First-principles data

- HfZr3 (space group P63/mmc), W substituting for Hf, 1 in 6: rev-vdW-DF2 (remark: doubtful: it includes the strain energy of another functional's geometry) energy of substitution 1.49 eV
- ordered Sb2Se1.5Te1.5 (space group C2/m): PET-OMAD-S (machine-learned potential) heat of formation -0.18 eV per atom
- rock-salt AgCl (space group Fm-3m), (001) surface, 5.6 Å film: PBEsol ionisation energy 5.86 eV [experiment: AgCl (Fm-3m): ionisation energy = 6 eV (photoemission threshold)]
- Al2NP (space group P3m1), neutral P_{i} center, under -2% of biaxial strain in the (0001) plane (on the ordered crystal's own axes), 36-atom cell, from the pure elements: r2SCAN (remark: doubtful: it includes the strain energy of another functional's geometry) formation enthalpy 2.51 eV
- HfZrS4 (space group C2/m), sheet, 1 layer: PBE+D3(BJ) energy of cleavage 0.40 J/m²
- InGaNSb (11-20) (space group P3m1), 5.8 Å film: vdW-DF-C09 work function 4.59 eV
- Si3C (space group P3m1), neutral Si vacancy (site 1 of 9), 36-atom cell, C-rich: LDA (remark: doubtful: it includes the strain energy of another functional's geometry) formation enthalpy 0.20 eV
- PdPtSe2S2 (space group P-1): PBEsol ρ 7.011 g/cm3, avg. NN distance rNN 2.297 Å, length of lattice vector a 5.545 Å, lattice constant b 5.681 Å, average bond length from Pd to its 4 closest atoms 2.383 Å, average bond length from Pt to its 4 closest atoms 2.371 Å
- AlBAs2 (11-20) (space group R3m), 9.3 Å film: PBE+D3(BJ) electron affinity (EA) 4.49 eV
- TiPdSi2 (100) (space group Pmn2_1), 7.8 Å film: LDA work function 4.78 eV
- CdSiN2 (space group R3m), Cu_{Cd} center, 1 in 7: LDA total magnetization of the cell 1.074 Bohr magnetons, highest spin moment of any atom 0.337 Bohr magnetons
- gallium monosulfide (GaS) (space group R-3m), free-standing 2D crystal, 3 layers: PBE+D4 electron effective mass 0.20 m0
- YInSi2O7 (space group C2): HSE06@PBE computed band gap 5.23 eV
- ordered Hf0.75Zr0.25O2 (space group I-42m): PBEsol electron effective mass 0.81 m0
- ZrSnS3Se (space group P3m1), neutral V_{Se} center, 24-atom cell: HSE06@PBE computed widest band gap in the vicinity of the Fermi level 1.067 eV, computed HOMO-LUMO gap 1.067 eV
- Co2Cu (space group P-3m1), (10-10) surface, 6.4 Å film: PBEsol avg. NN distance rNN 2.374 Å, separation of the film's two opposite outermost atomic planes 5.359 Å, shortest nearest-neighbor distance 2.314 Å
- Fe2PtNiB2 (space group Fmm2): PBE net magnetic moment μ 0.73 μB/atom
- Ta3Pb3Se4S2 (space group P321): LDA heat of formation -0.81 eV per atom
- TiSnO4 (space group P21/c): HSE06 (remark: doubtful: it includes the strain energy of another functional's geometry) energy relative to the composition-weighted average of SnO2 and TiO2 in their Pa-3 forms 6.322 meV per atom
- α-Sr2VO4 (001) (space group I4/mmm), 12.6 Å film: HSE06 highest spin moment of any atom 0.774 Bohr magnetons
- CaMg3Se4 (space group Pm-3m): r2SCAN ρ 4.037 g/cm3, avg. NN distance rNN 2.804 Å, length of lattice vector a 5.608 Å, average bond length from Mg to its 6 closest atoms 2.804 Å, average bond length from Ca to its 6 closest atoms 2.804 Å
- Fe2CoNi5 (space group Pmmm), Al_{Fe} center, 1 in 8: PBEsol length of lattice vector a 3.471 Å, lattice constant b 3.530 Å, lattice constant c 6.936 Å, average distance from the dopant site to its 12 nearest neighbors 2.490 Å, change in average atomic volume 0.229 %
- Nb2CN (space group Pmmn), (010) surface, 4.4 Å film: PBEsol work function 3.41 eV
- Ta2TiC3 (space group P-3m1), neutral V_{C} center (next to 6 Ta), 24-atom cell: PBE density of states within about 0.4 eV of the Fermi energy 0.333 states/eV per atom
- PtNi3Al4 (space group P4/mmm), (110) surface, 4.1 Å film: PBEsol surface energy γ 1.72 J/m²
- B3As2Sb (space group Imm2), Si_{As} center, 1 in 10: PBE (remark: doubtful: it includes the strain energy of another functional's geometry) energy of substitution 0.38 eV
- Ba2SrTi3O9 (space group P4mm), neutral V_{Ba} center (site 1 of 2), 30-atom cell: AM05 (remark: doubtful: the moment doesn't fit the electron count, so bands are partly filled on this k-mesh) total magnetization of the cell 0.934 Bohr magnetons, highest spin moment of any atom 0.091 Bohr magnetons
- Mg5ZnO6 (space group Cmmm), neutral V_{Mg} center (site 3 of 3), 24-atom cell: PBEsol mean outward relaxation of the nearest neighbours around the defect 0.111 Å, greatest distance moved by any host atom 0.139 Å
- ZnSiN2 (space group P3m1), neutral N vacancy (next to 3 Si and 1 Zn), 36-atom cell, from the pure elements: PBE+D3 (remark: doubtful: it includes the strain energy of another functional's geometry) formation enthalpy 4.63 eV
- 4H-carborundum (10-10), 5.4 Å film, hydrogen-capped: BLYP electron affinity (EA) 1.53 eV
- 3R-niobium(IV) sulfide, free-standing 2D crystal, 2 layers: rev-vdW-DF2 work function 6.30 eV
- MoPt2 (001) (space group Immm), 16.5 Å film: PET-OMAD-S (machine-learned potential) surface energy γ 2.41 J/m²